{"formula": "Mg8Pt2Ag", "sg": "C2/m, monoclinic", "xc": "r2SCAN", "platinum electric field gradient (V_zz) [×10²¹ V/m²]": -7.05, "electric field gradient asymmetry η at the platinum nucleus": 0.29}
{"formula": "apatite-type Ba5V3O12F", "case": "La-on-Ba substitution, defect at 4f (1/3, 2/3, 0.0), optimal synthesis conditions for its formation", "xc": "r2SCAN with HSE06 band edges", "remark": "further charges may be stable", "defect formation energy at mid-gap [eV]": -0.88}
{"formula": "ZrCoRhZn", "sg": "F-43m", "xc": "r2SCAN", "Curie–Weiss θ [K]": -266}
{"formula": "Fd-3m LaMg2(111) on Pnma Cd2GeAs4(001)", "xc": "r2SCAN+rVV10 with HSE06 band edges", "remark": "this method failed a lab check: a barrier's change between two metals on one substrate", "E_c − E_F at the interface [eV]": 0.28, "E_F − E_v at the interface [eV]": 0.45}
{"formula": "CrNi6Au", "sg": "P4/mmm, tetragonal", "xc": "r2SCAN+SOC", "magnetocrystalline anisotropy coefficient [MJ/m³]": -0.028, "MCA energy [meV per magnetic atom]": -0.0082}
{"formula": "CrNi6Ga", "sg": "P4/mmm, tetragonal", "xc": "r2SCAN+SOC", "magnetocrystalline anisotropy coefficient [MJ/m³]": -0.23}
{"formula": "V2MoO8", "sg": "C2/m, monoclinic", "case": "positive charge carriers (holes)", "xc": "HSE06+SOC", "thermoelectric power (TEP) at 600 K with doping of 1e+18 per cubic centimetre [μV/K]": 721, "thermoelectric power (TEP) at 600 K with doping of 1e+19 per cubic centimetre [μV/K]": 583, "thermoelectric power (TEP) at 600 K with doping of 1e+20 per cubic centimetre [μV/K]": 386, "thermoelectric power (TEP) at 600 K with doping of 1e+21 per cubic centimetre [μV/K]": 194}
{"formula": "zinc blende CdTe", "case": "Ti at an interstitial site, in the growth limit that most favours this defect", "xc": "r2SCAN+rVV10 with HSE06 band edges", "remark": "further charges may be stable", "formation energy at the VBM for charge state +4 [eV]": -0.09, "formation energy at the VBM for charge state +3 [eV]": -0.36, "formation energy at the VBM for charge state +2 [eV]": -0.01}
{"formula": "Fe3CuAl4", "sg": "P4/mmm", "xc": "r2SCAN+SOC", "magnetocrystalline anisotropy coefficient [MJ/m³]": 0.11, "MCA energy [meV per magnetic atom]": 0.023}
{"formula": "ZrS2(0001) with a Si(111) overlayer", "xc": "r2SCAN+rVV10", "ideal work of separation [J m⁻²]": 1.17, "interface dipole (ID) [eV]": -1.20}
{"formula": "ZrTaIr2", "sg": "Pmma, orthorhombic", "xc": "r2SCAN", "iridium electric field gradient (V_zz) [×10²¹ V/m²]": 14.3, "electric field gradient asymmetry η at the iridium nucleus": 0.58, "size of the Ir NMR quadrupolar coupling C_Q [MHz]": 283, "highest NQR transition frequency for Ir [MHz]": 149}
{"formula": "calcium ferrite-type SrIn2O4", "case": "interstitial O", "xc": "r2SCAN with HSE06 band edges", "remark": "further charges may be stable", "(2-/0) charge transition level above the VBM [eV]": 2.95, "(2-/0) charge transition level below the CBM [eV]": 0.51}
{"formula": "LaCo5Ga7", "sg": "Imm2, orthorhombic", "xc": "r2SCAN+SOC", "La orbital moment for magnetization along the b axis [μB]": -0.010, "m_orb(La) for M ∥ c [μB]": -0.006}
{"formula": "LaAu2ZnAl2", "sg": "P-3m1, trigonal", "case": "197Au Mössbauer effect", "xc": "r2SCAN", "Au quadrupole splitting [mm/s]": 0.87, "gold electric field gradient (V_zz) [×10²¹ V/m²]": 8.21, "electric field gradient asymmetry η at the gold nucleus": 0.00}
{"formula": "Ba4Ti2IrO10", "sg": "Cmce, orthorhombic", "xc": "r2SCAN", "magnitude of m_s(Ir) with SOC [μB]": 0.12}
{"formula": "Ca2PtSi2", "sg": "P4/mbm, tetragonal", "xc": "r2SCAN", "platinum electric field gradient (V_zz) [×10²¹ V/m²]": 16.2, "electric field gradient asymmetry η at the platinum nucleus": 0.00}
{"formula": "AgCuIrO4", "sg": "Imma", "xc": "r2SCAN+U", "iridium electric field gradient (V_zz) [×10²¹ V/m²]": 16.0, "electric field gradient asymmetry η at the iridium nucleus": 0.70, "size of the Ir NMR quadrupolar coupling C_Q [MHz]": 316, "highest NQR transition frequency for Ir [MHz]": 170}
{"formula": "KNpS2", "sg": "R-3m, rhombohedral", "xc": "r2SCAN+rVV10 shifted to the HSE06 gap", "real refractive index (589 nm)": 2.35}
{"formula": "Sr2Mg2As3", "sg": "C2/m", "xc": "HSE06+SOC", "undoped Seebeck coefficient along the third-best conducting direction at 900 K [μV/K]": 17}
{"formula": "Mg2Pd5Au2", "sg": "C2/m", "xc": "r2SCAN", "gold electric field gradient (V_zz) [×10²¹ V/m²]": 8.32, "electric field gradient asymmetry η at the gold nucleus": 0.24}
{"formula": "NaLi5Sn4", "sg": "R3m", "case": "electrons", "xc": "HSE06+SOC", "maximum power factor per unit relaxation time (PF/τ) at 900 K [×10¹⁰ W/(m K² s)]": 7.0}
{"formula": "BaMgIrAl2", "sg": "P4/mmm, tetragonal", "xc": "r2SCAN", "iridium electric field gradient (V_zz) [×10²¹ V/m²]": 4.42, "electric field gradient asymmetry η at the iridium nucleus": 0.00, "size of the Ir NMR quadrupolar coupling C_Q [MHz]": 87.2, "highest NQR transition frequency for Ir [MHz]": 43.6}
{"formula": "NaY(PO4)F", "sg": "C2/m, monoclinic", "case": "O antisite on the F site", "xc": "r2SCAN with HSE06 band edges", "remark": "further charges may be stable", "no. of unpaired electrons for defect charge +1": 0.00, "no. of unpaired electrons for defect charge 0": 1, "no. of unpaired electrons for defect charge -1": 0.00}
{"formula": "MgCu2", "sg": "Fd-3m, cubic", "xc": "r2SCAN+rVV10", "longitudinal acoustic velocity (v_L) [km s⁻¹]": 5.21, "S-wave velocity V_S [km s⁻¹]": 2.65, "characteristic Debye temperature Θ [K]": 367, "experiment": "Debye temperature = 336 K (C15, from elastic constants)"}
{"formula": "Mg4AuBi", "sg": "P4/mmm", "xc": "r2SCAN", "gold electric field gradient (V_zz) [×10²¹ V/m²]": -15.5, "electric field gradient asymmetry η at the gold nucleus": 0.00}
{"formula": "Bi4V2O11", "sg": "P-1, triclinic", "case": "vanadium antisite on the Bi site, 2i, frac. coords. 0.26 0.09 0.35, growth conditions minimizing the defect's E_form", "xc": "r2SCAN with HSE06 band edges", "remark": "further charges may be stable", "formation energy at the VBM for charge state +2 [eV]": -2.93, "formation energy at the VBM for charge state +1 [eV]": -0.51, "formation energy at the VBM for charge state 0 [eV]": 2.32}
{"formula": "BaFe2OS2", "sg": "Pmmn, orthorhombic", "case": "neutral Ba vacancy, Ba-rich conditions", "xc": "r2SCAN", "E_f [eV]": 4.17}
{"formula": "27R-SiC", "xc": "r2SCAN", "electron polaron coupling constant α": 0.375, "E_b (electron polaron) [meV]": 46, "electron polaron effective mass [mₑ]": 0.51, "hole Fröhlich parameter α_h": 0.644, "hole-polaron binding energy E_b [meV]": 79}
{"formula": "ZnMnSnF6", "sg": "P-31c, trigonal", "xc": "r2SCAN+SOC", "m_orb(Mn) for M ∥ c [μB]": 0.002, "Mn orbital moment for magnetization along [1 −1 0] [μB]": 0.002}
{"formula": "rutile HfO2", "sg": "P42/mnm", "case": "Tm on Hf's site, in the growth that favours it most", "xc": "r2SCAN with HSE06 band edges", "defect formation energy at mid-gap [eV]": -0.15}
{"formula": "Nb6PdAu", "sg": "Pm-3, cubic", "xc": "r2SCAN", "colour coordinate b*": 0.00}
{"formula": "Sc3NiIr2", "sg": "P4/mmm, tetragonal", "case": "193Ir Mössbauer effect", "xc": "r2SCAN", "Ir quadrupole splitting [mm/s]": 1.31, "iridium electric field gradient (V_zz) [×10²¹ V/m²]": 8.49, "electric field gradient asymmetry η at the iridium nucleus": 0.00}